Computed values

low-density non-crystalline InGaZnO<sub>4</sub> (mass density 5.53 g/cm³), Ga atom (bonded to 4 O at 1.83 to 1.88 Å), defect-free, melt-quenched sample 7 by LAK on r2SCAN geometries (remark: such values missed their lab check; a learned potential made the glass) => quadrupole coupling C_Q of ⁷¹Ga 18.0 MHz